Formula, Symmetry, Theory, Energy of formation [eV per atom]
L12 Cu3Pd, "Pm-3m, cubic", BEEF-vdW, -0.10